Computed values

r²SCAN+rVV10 gives a single Cu adatom on Ti-substituted Ru(0001) (Ti in 1/4 of the top layer) (remark: the added element's arrangement is assumed) a nearest-neighbor Ru distance at the lowest-energy site of 2.50 Å, a height h at the preferred adsorption site, above the top atom of the clean surface of 1.81 Å, a QTAIM (Bader) charge at the minimum-energy site of -0.01 e and an adatom local spin magnetic moment, magnitude, by Hirshfeld analysis at the energetically most favorable site of 0.00 μ_B.
PBEsol gives an individual Cu adatom on a one-atom-thick Ru overlayer lattice-matched to its Cu(111) substrate (remark: the adatom is metastable, as it's lower once it enters or rearranges the surface; the adatom is partly embedded, or the surface buckles under it; the added element's arrangement is assumed) a nearest-neighbor Ru distance at the lowest-energy site of 2.43 Å, a height h at the preferred adsorption site, above the top atom of the clean surface of 1.80 Å, a QTAIM (Bader) charge at the minimum-energy site of 0.11 e and an adatom local spin magnetic moment, magnitude, by Hirshfeld analysis at the energetically most favorable site of 0.03 μ_B.
r²SCAN+rVV10 gives a single Ru adatom on 1 ML pseudomorphic Ru/Ir(111) (remark: the added element's arrangement is assumed) a nearest-neighbor Ru distance at the lowest-energy site of 2.36 Å, a height h at the preferred adsorption site, above the top atom of the clean surface of 1.66 Å, a QTAIM (Bader) charge at the minimum-energy site of -0.03 e, an adatom local spin magnetic moment, magnitude, by Hirshfeld analysis at the energetically most favorable site of 0.67 μ_B and an E_hcp − E_fcc of -0.334 eV.